{"compound": "ZnNi2Co2O8", "space_group": "No. 44", "system": "element: Li", "method": "the filling of voids (a learned potential's choice of filling)", "Li atoms taken up per formula unit": 1}